Computed values

intermetallic YGa in Cmcm, orthorhombic / r²SCAN / theoretical density: 5.51 g cm⁻³ / decomposition energy (negative if stable): -34 meV/atom / atomization energy per atom: 4.24 eV per atom / DOS at E_F: 0.53 per eV per atom
calcite-type GaBO3 in R-3c, rhombohedral / GGA-PBEsol / PBEsol temperature derivative of pressure at constant volume and 300 K: 3.61 MPa/K
RbOH in Amm2, orthorhombic / HSE / calculated minimum direct band gap: 5.09 eV
BiRhS (bismuth rhodium sulfide) in P2_13, cubic / r2SCAN+rVV10 / net magnetization: 0.00 μB/atom
K2TcCl6 (potassium technetium chloride) in Fm-3m, cubic / r2SCAN+rVV10 / ΔH_f: -1.71 eV per atom
RbSrSb in P4/nmm / r²SCAN / average volume per atom: 46.1 A^3/atom
Be7BAs3 in Amm2, orthorhombic / r²SCAN / average volume per atom: 12.1 A^3/atom
RbK2FeO5 (rubidium potassium iron oxide) in I4/mcm, tetragonal / r²SCAN / theoretical density: 3.17 g cm⁻³ / atomization energy per atom: 3.78 eV per atom